Relaxed structures from a DFT study of Al(C2H5)2Cp adsorbed on Al/Ru-terminated RuAl(110)

They can include metastable forms and reference structures, such as a clean host or a free molecule. Learned potentials proposed many of the starting structures, and made any amorphous part.

A slab (Al57C9H15Ru56), relaxed in rev-vdW-DF2 with the first 56 atoms held:
137
Lattice="14.6617 0 0 -4.8872 12.0953 0 0 0 25" pbc="T T F"
Al 3.665 0 6
Al 10.996 0 6
Ru 1.222 0.864 6
Ru 8.553 0.864 6
Al 6.109 1.728 6
Al 13.44 1.728 6
Ru 3.665 2.592 6
Ru 10.996 2.592 6
Al 1.222 3.456 6
Al 8.553 3.456 6
Ru -1.222 4.32 6
Ru 6.109 4.32 6
Al 3.665 5.184 6
Al 10.996 5.184 6
Ru 1.222 6.048 6
Ru 8.553 6.048 6
Al -1.222 6.912 6
Al 6.109 6.912 6
Ru 3.665 7.776 6
Ru 10.996 7.776 6
Al 1.222 8.639 6
Al 8.553 8.639 6
Ru -1.222 9.503 6
Ru 6.109 9.503 6
Al -3.665 10.367 6
Al 3.665 10.367 6
Ru 1.222 11.231 6
Ru 8.553 11.231 6
Al 0 0 8.116
Al 7.331 0 8.116
Ru 4.887 0.864 8.116
Ru 12.218 0.864 8.116
Al 2.444 1.728 8.116
Al 9.774 1.728 8.116
Ru 0 2.592 8.116
Ru 7.331 2.592 8.116
Al 4.887 3.456 8.116
Al 12.218 3.456 8.116
Ru 2.444 4.32 8.116
Ru 9.774 4.32 8.116
Al 0 5.184 8.116
Al 7.331 5.184 8.116
Ru -2.444 6.048 8.116
Ru 4.887 6.048 8.116
Al 2.444 6.912 8.116
Al 9.774 6.912 8.116
Ru 0 7.776 8.116
Ru 7.331 7.776 8.116
Al -2.444 8.639 8.116
Al 4.887 8.639 8.116
Ru 2.444 9.503 8.116
Ru 9.774 9.503 8.116
Al 0 10.367 8.116
Al 7.331 10.367 8.116
Ru -2.444 11.231 8.116
Ru 4.887 11.231 8.116
Al 3.676 0.009 10.195
Ru 1.227 0.859 10.216
Ru 8.553 0.857 10.207
Al 6.108 1.726 10.214
Al 13.443 1.724 10.231
Ru 3.668 2.597 10.213
Ru 11.008 2.574 10.202
Al 1.224 3.448 10.228
Al 8.554 3.447 10.193
Ru -1.206 4.32 10.202
Ru 6.106 4.326 10.213
Al 3.663 5.18 10.194
Al 11.004 5.171 10.194
Ru 1.226 6.042 10.213
Ru 8.556 6.038 10.217
Al -1.212 6.915 10.195
Al 6.128 6.925 10.212
Ru 3.665 7.771 10.22
Ru 11.004 7.765 10.216
Al 1.214 8.631 10.209
Ru -1.227 9.512 10.21
Ru 6.099 9.512 10.216
Al -3.68 10.352 10.207
Al 3.67 10.368 10.22
Ru 1.219 11.22 10.202
Ru 8.542 11.24 10.208
Al 8.556 8.63 10.283
Al 6.097 12.092 10.288
Al 7.353 10.344 12.231
Al 7.273 0.032 12.295
Ru 4.861 0.866 12.31
Al 9.785 1.714 12.294
Al 2.427 1.752 12.344
Ru -0.011 2.58 12.328
Ru 7.351 2.621 12.296
Al 4.909 3.449 12.35
Al 12.211 3.505 12.283
Ru 2.48 4.339 12.307
Ru 9.765 4.312 12.28
Al 0.02 5.162 12.349
Al 7.316 5.204 12.336
Ru 4.867 6.047 12.276
Ru -2.429 6.057 12.28
Al 9.777 6.908 12.296
Ru -0.022 7.755 12.305
Al 4.916 8.64 12.34
Al -2.438 8.663 12.328
Ru 2.431 9.495 12.286
Al 0 10.359 12.343
Ru -2.426 11.257 12.27
Al 9.757 12.051 12.311
Al 2.428 6.923 12.353
Ru 4.799 11.213 12.442
Ru 12.243 0.932 12.474
Ru 7.328 7.781 12.468
Ru 9.796 9.504 12.453
H 3.883 11.116 14.283
Al 6.541 11.609 14.338
H -0.312 2.45 14.462
C 8.298 7.718 14.486
C 9.541 8.532 14.473
C 7.181 8.611 14.588
C 9.178 9.916 14.577
C 12.45 1.379 14.766
H 11.835 2.289 14.828
H 8.297 6.708 14.9
H 10.477 8.128 14.865
C 7.693 10.017 14.896
H 6.244 8.282 15.04
H 9.866 10.628 15.037
C 4.677 11.453 15.036
H 9.023 1.489 15.116
H -0.115 0.813 15.154
C 13.895 1.697 15.162
H 12.042 0.825 15.671
H 4.689 10.568 15.699
C 9 0.59 15.757
H 7.614 10.129 16.007
H 7.95 0.45 16.066
H -0.698 2.165 16.162
H 9.584 0.824 16.662

A slab (Al57C9H15Ru56), relaxed in rev-vdW-DF2 with the first 56 atoms held:
137
Lattice="14.6617 0 0 -4.8872 12.0953 0 0 0 25" pbc="T T F"
Al 3.665 0 6
Al 10.996 0 6
Ru 1.222 0.864 6
Ru 8.553 0.864 6
Al 6.109 1.728 6
Al 13.44 1.728 6
Ru 3.665 2.592 6
Ru 10.996 2.592 6
Al 1.222 3.456 6
Al 8.553 3.456 6
Ru -1.222 4.32 6
Ru 6.109 4.32 6
Al 3.665 5.184 6
Al 10.996 5.184 6
Ru 1.222 6.048 6
Ru 8.553 6.048 6
Al -1.222 6.912 6
Al 6.109 6.912 6
Ru 3.665 7.776 6
Ru 10.996 7.776 6
Al 1.222 8.639 6
Al 8.553 8.639 6
Ru -1.222 9.503 6
Ru 6.109 9.503 6
Al -3.665 10.367 6
Al 3.665 10.367 6
Ru 1.222 11.231 6
Ru 8.553 11.231 6
Al 0 0 8.116
Al 7.331 0 8.116
Ru 4.887 0.864 8.116
Ru 12.218 0.864 8.116
Al 2.444 1.728 8.116
Al 9.774 1.728 8.116
Ru 0 2.592 8.116
Ru 7.331 2.592 8.116
Al 4.887 3.456 8.116
Al 12.218 3.456 8.116
Ru 2.444 4.32 8.116
Ru 9.774 4.32 8.116
Al 0 5.184 8.116
Al 7.331 5.184 8.116
Ru -2.444 6.048 8.116
Ru 4.887 6.048 8.116
Al 2.444 6.912 8.116
Al 9.774 6.912 8.116
Ru 0 7.776 8.116
Ru 7.331 7.776 8.116
Al -2.444 8.639 8.116
Al 4.887 8.639 8.116
Ru 2.444 9.503 8.116
Ru 9.774 9.503 8.116
Al 0 10.367 8.116
Al 7.331 10.367 8.116
Ru -2.444 11.231 8.116
Ru 4.887 11.231 8.116
Al 3.664 0.002 10.201
Ru 1.2 0.861 10.2
Ru 8.552 0.869 10.206
Al 6.11 1.729 10.202
Al 13.45 1.738 10.232
Ru 3.659 2.621 10.201
Ru 10.994 2.58 10.201
Al 8.556 3.469 10.195
Ru -1.221 4.313 10.21
Ru 6.103 4.327 10.232
Al 10.991 5.177 10.212
Ru 1.231 6.03 10.223
Ru 8.555 6.063 10.206
Al -1.218 6.908 10.191
Al 6.097 6.892 10.25
Ru 3.677 7.766 10.24
Ru 11 7.773 10.208
Al 1.217 8.635 10.195
Al 8.565 8.646 10.2
Ru -1.227 9.507 10.214
Ru 6.126 9.499 10.195
Al -3.667 10.367 10.22
Al 3.678 10.369 10.192
Ru 1.226 11.229 10.21
Ru 8.546 11.236 10.206
Al 6.1 12.086 10.213
Al 1.212 3.451 10.294
Al 3.664 5.188 10.279
Al 2.471 1.7 12.174
Al 7.346 0.03 12.344
Ru 4.918 0.848 12.288
Ru 12.215 0.859 12.29
Al 9.799 1.702 12.346
Ru 7.377 2.597 12.288
Al 4.915 3.426 12.277
Al 12.185 3.476 12.298
Ru 9.755 4.301 12.306
Al 0.01 5.145 12.291
Al 7.346 5.224 12.314
Ru -2.421 6.066 12.29
Al 2.401 6.942 12.268
Al 9.796 6.887 12.344
Ru -0.04 7.781 12.283
Ru 7.378 7.821 12.294
Al 4.923 8.634 12.286
Al -2.475 8.654 12.345
Ru 2.433 9.542 12.271
Ru 9.753 9.493 12.308
Al -0.003 10.356 12.34
Al 7.314 10.391 12.341
Ru -2.42 11.225 12.324
Ru 4.866 11.202 12.307
Al -4.878 12.072 12.324
Ru -0.034 2.531 12.481
Ru 2.467 4.373 12.587
Ru 4.904 6.017 12.551
H -1.034 2.685 14.316
Al 1.673 2.732 14.434
C 2.621 5.883 14.362
C 3.776 6.849 14.357
H -2.433 11.658 14.398
C 4.69 4.752 14.507
C 3.195 4.554 14.596
H 3.622 7.903 14.606
C 4.995 6.146 14.67
H 5.378 3.961 14.824
H 1.694 6.172 14.865
H -0.509 5.113 15.043
C -0.217 2.934 15.072
H 5.892 6.586 15.107
H 3.823 1.507 15.238
C -2.581 12.068 15.44
C 2.754 1.432 15.515
H 2.887 4.078 15.557
C -0.602 4.261 15.739
H -3.65 11.932 15.67
H -0.331 2.084 15.77
H -1.647 4.262 16.092
H -2.001 11.395 16.092
H 2.692 1.764 16.572
H 0.042 4.476 16.608

A slab (Al57C9H15Ru56), relaxed in rev-vdW-DF2 with the first 56 atoms held:
137
Lattice="14.6617 0 0 -4.8872 12.0953 0 0 0 25" pbc="T T F"
Al 3.665 0 6
Al 10.996 0 6
Ru 1.222 0.864 6
Ru 8.553 0.864 6
Al 6.109 1.728 6
Al 13.44 1.728 6
Ru 3.665 2.592 6
Ru 10.996 2.592 6
Al 1.222 3.456 6
Al 8.553 3.456 6
Ru -1.222 4.32 6
Ru 6.109 4.32 6
Al 3.665 5.184 6
Al 10.996 5.184 6
Ru 1.222 6.048 6
Ru 8.553 6.048 6
Al -1.222 6.912 6
Al 6.109 6.912 6
Ru 3.665 7.776 6
Ru 10.996 7.776 6
Al 1.222 8.639 6
Al 8.553 8.639 6
Ru -1.222 9.503 6
Ru 6.109 9.503 6
Al -3.665 10.367 6
Al 3.665 10.367 6
Ru 1.222 11.231 6
Ru 8.553 11.231 6
Al 0 0 8.116
Al 7.331 0 8.116
Ru 4.887 0.864 8.116
Ru 12.218 0.864 8.116
Al 2.444 1.728 8.116
Al 9.774 1.728 8.116
Ru 0 2.592 8.116
Ru 7.331 2.592 8.116
Al 4.887 3.456 8.116
Al 12.218 3.456 8.116
Ru 2.444 4.32 8.116
Ru 9.774 4.32 8.116
Al 0 5.184 8.116
Al 7.331 5.184 8.116
Ru -2.444 6.048 8.116
Ru 4.887 6.048 8.116
Al 2.444 6.912 8.116
Al 9.774 6.912 8.116
Ru 0 7.776 8.116
Ru 7.331 7.776 8.116
Al -2.444 8.639 8.116
Al 4.887 8.639 8.116
Ru 2.444 9.503 8.116
Ru 9.774 9.503 8.116
Al 0 10.367 8.116
Al 7.331 10.367 8.116
Ru -2.444 11.231 8.116
Ru 4.887 11.231 8.116
Ru 1.233 0.845 10.203
Ru 8.555 0.87 10.213
Al 6.111 1.721 10.228
Al 13.442 1.72 10.194
Ru 3.681 2.591 10.202
Ru 10.993 2.599 10.211
Al 1.23 3.443 10.192
Al 8.55 3.453 10.195
Ru -1.217 4.31 10.217
Ru 6.113 4.315 10.213
Al 3.675 5.187 10.197
Al 11.016 5.197 10.21
Ru 1.229 6.038 10.217
Ru 8.553 6.043 10.22
Al 6.102 6.904 10.208
Ru 3.661 7.784 10.21
Ru 10.985 7.784 10.217
Al 1.208 8.625 10.204
Al 8.556 8.641 10.221
Ru -1.232 9.512 10.205
Ru 6.105 9.492 10.2
Al 3.675 10.377 10.195
Ru 1.226 11.227 10.216
Ru 8.553 11.226 10.206
Al -1.22 12.091 10.234
Al 6.107 12.094 10.212
Al -1.218 6.903 10.283
Al -3.678 10.365 10.288
Al -2.418 8.616 12.226
Al 7.316 0.021 12.342
Ru 4.877 0.855 12.329
Ru 12.234 0.891 12.293
Al 9.793 1.728 12.349
Al 2.439 1.771 12.284
Ru -0.005 2.587 12.28
Ru 7.365 2.61 12.307
Al 4.904 3.439 12.349
Al 12.207 3.473 12.335
Ru 2.453 4.325 12.28
Ru 9.76 4.325 12.275
Al -0.002 5.185 12.296
Ru 4.869 6.031 12.304
Al 2.452 6.93 12.327
Al 9.797 6.919 12.346
Ru 7.315 7.767 12.287
Al 4.884 8.637 12.343
Ru 2.456 9.526 12.268
Al -0.021 10.329 12.31
Al 7.271 10.397 12.289
Ru 4.862 11.238 12.31
Al -4.879 12.088 12.298
Al 7.318 5.192 12.352
Ru 9.691 9.488 12.441
Ru 12.212 6.054 12.47
Ru 0.027 7.785 12.452
Ru -2.421 11.291 12.482
H 8.739 9.68 14.246
Al -3.232 9.857 14.349
H 4.587 0.725 14.441
C -1.435 5.98 14.476
C -0.205 6.814 14.467
C -2.567 6.853 14.591
C -0.593 8.191 14.58
C -2.182 11.721 14.766
H 2.075 0.524 14.851
H -1.419 4.967 14.884
H 0.736 6.423 14.861
C -2.08 8.266 14.908
H 0.085 8.912 15.039
C 9.557 9.783 15.04
H 11.173 6.498 15.054
H -0.075 11.182 15.128
C -0.737 12.058 15.144
H 9.33 10.792 15.43
H 9.367 7.685 15.64
H -2.561 11.145 15.67
H -2.15 8.364 16.021
H 4.224 0.431 16.142
C 9.249 8.688 16.074
H 8.214 8.758 16.447
H 9.921 8.751 16.945

A slab (Al57C9H15Ru56), relaxed in rev-vdW-DF2 with the first 56 atoms held:
137
Lattice="14.6617 0 0 -4.8872 12.0953 0 0 0 25" pbc="T T F"
Al 3.665 0 6
Al 10.996 0 6
Ru 1.222 0.864 6
Ru 8.553 0.864 6
Al 6.109 1.728 6
Al 13.44 1.728 6
Ru 3.665 2.592 6
Ru 10.996 2.592 6
Al 1.222 3.456 6
Al 8.553 3.456 6
Ru -1.222 4.32 6
Ru 6.109 4.32 6
Al 3.665 5.184 6
Al 10.996 5.184 6
Ru 1.222 6.048 6
Ru 8.553 6.048 6
Al -1.222 6.912 6
Al 6.109 6.912 6
Ru 3.665 7.776 6
Ru 10.996 7.776 6
Al 1.222 8.639 6
Al 8.553 8.639 6
Ru -1.222 9.503 6
Ru 6.109 9.503 6
Al -3.665 10.367 6
Al 3.665 10.367 6
Ru 1.222 11.231 6
Ru 8.553 11.231 6
Al 0 0 8.116
Al 7.331 0 8.116
Ru 4.887 0.864 8.116
Ru 12.218 0.864 8.116
Al 2.444 1.728 8.116
Al 9.774 1.728 8.116
Ru 0 2.592 8.116
Ru 7.331 2.592 8.116
Al 4.887 3.456 8.116
Al 12.218 3.456 8.116
Ru 2.444 4.32 8.116
Ru 9.774 4.32 8.116
Al 0 5.184 8.116
Al 7.331 5.184 8.116
Ru -2.444 6.048 8.116
Ru 4.887 6.048 8.116
Al 2.444 6.912 8.116
Al 9.774 6.912 8.116
Ru 0 7.776 8.116
Ru 7.331 7.776 8.116
Al -2.444 8.639 8.116
Al 4.887 8.639 8.116
Ru 2.444 9.503 8.116
Ru 9.774 9.503 8.116
Al 0 10.367 8.116
Al 7.331 10.367 8.116
Ru -2.444 11.231 8.116
Ru 4.887 11.231 8.116
Ru 8.558 0.836 10.2
Ru 1.225 0.876 10.2
Al 6.107 1.726 10.201
Al 13.431 1.718 10.232
Ru 3.665 2.587 10.207
Ru 11.019 2.593 10.201
Al 1.23 3.465 10.213
Al 8.555 3.454 10.2
Ru -1.216 4.315 10.207
Ru 6.105 4.321 10.209
Al 3.653 5.183 10.192
Al 10.997 5.182 10.22
Ru 8.558 6.044 10.214
Ru 1.206 6.052 10.195
Al -1.234 6.904 10.201
Al 6.114 6.917 10.194
Ru 3.655 7.786 10.24
Ru 10.993 7.777 10.207
Al 8.549 8.642 10.192
Ru -1.223 9.488 10.205
Ru 6.1 9.522 10.223
Al -3.66 10.373 10.21
Ru 1.229 11.223 10.233
Ru 8.551 11.236 10.211
Al -1.225 12.082 10.195
Al 11.005 0.004 10.294
Al 1.235 8.659 10.25
Al 3.668 10.365 10.28
Al 9.745 1.757 12.173
Al 7.302 0.029 12.277
Ru 4.841 0.86 12.288
Al 2.417 1.753 12.346
Ru 0.001 2.599 12.293
Ru 7.297 2.608 12.286
Al 4.871 3.429 12.344
Al 12.207 3.476 12.329
Ru 2.464 4.349 12.307
Ru 9.749 4.324 12.326
Al 0.016 5.162 12.341
Al 7.333 5.195 12.338
Ru 4.899 6.013 12.271
Ru -2.424 6.057 12.307
Al 2.408 6.916 12.287
Al 9.804 6.897 12.346
Ru -0.047 7.731 12.295
Ru 7.367 7.77 12.284
Al 4.928 8.618 12.271
Al -2.465 8.663 12.344
Ru 9.753 9.486 12.289
Al -0.015 10.328 12.314
Al 7.32 10.399 12.294
Ru -2.424 11.248 12.305
Al -4.85 12.078 12.292
Ru 12.25 0.922 12.477
Ru 2.431 9.533 12.55
Ru 4.861 11.191 12.59
H 13.227 0.456 14.231
Al 10.552 0.751 14.442
H 9.69 3.896 14.38
C 3.571 8.715 14.359
C 4.714 9.695 14.369
C 2.63 10.801 14.505
H 3.735 7.662 14.608
C 4.123 11.016 14.595
C 2.342 9.403 14.669
H 1.932 11.583 14.821
H 5.644 9.417 14.874
C 12.435 0.461 15.055
H 1.451 8.953 15.106
H 8.401 1.909 15.286
C 9.837 3.521 15.435
H 7.632 11.511 15.408
C 9.471 2.04 15.537
H 4.423 11.508 15.55
H 12.946 2.49 15.691
H 10.887 3.726 15.689
C 12.936 1.468 16.1
H 9.199 4.172 16.055
H 13.964 1.24 16.429
H 9.572 1.728 16.596
H 12.293 1.478 16.994
